Simulation summary

We ran r2SCAN ΔSCF on HSE06 geometries on an Al atom (bonded to 5 O at 1.73 to 2.01 Å; 3.6 Å from the defect's centre; 2.1 Å into the amorphous Al2O3 from the interface) at an O vacancy with added S (charge +6; 1.1 Å into the amorphous In3GaZn2O8 from the interface) in a stack of amorphous Al2O3 on amorphous In3GaZn2O8 (remark: atoms' shifts narrowly missed their lab check; one small model of the interface; includes a wider rearrangement of the stack; an unsure alignment; atoms move off their sites; the passivant doesn't stay bonded at the defect; the frozen core made Al's shifts 12% off in test molecules) and found that its XPS binding-energy shift of Al 2p from the same atom's defect-free value is 1.77 eV.
We ran DD-PBE0 on HSE06 geometries on oxygen incorporated on the nitrogen sublattice next to boron incorporated on the aluminum sublattice in w-aluminum nitride (charge 0, spin 1/2, about Cs symmetry, nucleus: O with 3 Al at 1.82 to 1.83 Å, part of the defect, 2.96 Å from the atom with the most spin) and found that its isotropic part of the ¹⁷O hyperfine tensor is -0.31 MHz, its anisotropic ¹⁷O hyperfine coupling constant b (A∥ = a + 2b) is -0.24 MHz, its e²qQ/h for ¹⁷O is 3.29 MHz and its atomic spin population (Voronoi partitioning) is 0.002 electrons.
We ran LAK on r2SCAN geometries on an O atom (of a hydroxyl; neighbours Ga at 1.89 Å (which has 4 O), Zn at 2.14 Å (5 O), In at 2.27 Å (5 O); H at 1.005 and 2.28 Å; 1.0 Å from the defect) at two interstitial H from a split H2 (charge 0; as one H on metal and a hydroxyl; the metals nearest to either H are Zn at 1.7 Å, Zn at 1.8 Å, Ga at 2.3 Å, Zn at 2.5 Å and In at 2.7 Å) in a-In–Ga–Zn–O with cation ratio In:Ga:Zn = 1:3:6 (remark: such values missed their lab check; a learned potential made the glass; the sign means little, as η is near 1) and found that its ¹⁷O NMR quadrupolar coupling parameter C_Q is 3.96 MHz and its EFG asymmetry parameter η is 0.99.
We ran PBEsol ΔSCF on r2SCAN+rVV10 geometries on an N atom (in a molecule with no bond to the surface; bonded to H, N and C; donating an H bond to O) of intact adsorbed benzotriazole on hydroxylated α-Al2O3(0001) slab carrying 15.3 bridging OH groups per square nanometer of surface (coverage 0.73 × 10¹⁴ cm⁻²) (remark: not checked against measurements) and found that its core-level N 1s binding-energy shift (relative to N bonded to H, C and N in gaseous benzotriazole) is -1.80 eV.
When the gas-phase protolysis MoH2(EtCp)2 + HCl → MoH2(EtCp)Cl + EtCpH (EtCpH: 1-ethylcyclopentadiene) is calculated with transition-state theory with Eckart tunneling on PW6B95-D3(BJ)//ωB97X-D3(BJ) (remark: the same calculation in ωB97M-V missed its lab check on rates), the log10 k at 100 °C (high-pressure limit, k in cm³ molecule⁻¹ s⁻¹) is -28.3, the log10 k at 200 °C (high-pressure limit, k in cm³ molecule⁻¹ s⁻¹) is -25.2, the log10 k at 300 °C (high-pressure limit, k in cm³ molecule⁻¹ s⁻¹) is -23.2 and the log10 k at 400 °C (high-pressure limit, k in cm³ molecule⁻¹ s⁻¹) is -21.8.
We ran r2SCAN meta-GGA on an O atom (bonded to 3 Ga; 3.68 Å from the defect) (the lower in coupling of 2 such) at an O vacancy (charge 0; the missing O was bonded to 4 Ga; nearest metals Ga at 2.0 Å, Ga at 2.1 Å, Ga at 2.3 Å, Ga at 2.3 Å and Ga at 3.1 Å) in a-Ga2O3 (remark: such values missed their lab check; a learned potential made the glass) and found that its ¹⁷O NMR quadrupolar coupling parameter C_Q is 4.96 MHz and its EFG asymmetry parameter η is 0.47.
When the second transition state in the aqueous cleavage of the Si-O bond of Si(C(CH3)3)(OH)2-OSiH3 (a cluster model of a low-k film or a silane's monolayer) by HF2⁻ (3 further explicit waters, etchant at 1 mol/L, associative path; at this point: Si-O breaks and H transfer) is calculated with ωB97M-V/SMD//B3LYP-D4, the Wiberg bond index of the Si–O bond to the leaving group is 0.40, the q_IAO(central Si) is 1.79 e and the leaving-oxygen IAO charge is -0.92 e.
When cubic rocksalt (B1) GaN with lithium and niobium substituting 16.7% and 16.7% of the cations, respectively (stress-free, Ga32Li8Nb8N48 SQS supercell, one configuration) is calculated with HSE06 on r2SCAN+rVV10 geometries (remark: the same calculation in r2SCAN+rVV10 missed its lab check), the total energy relative to the wurtzite structure is 334.7 meV per formula unit.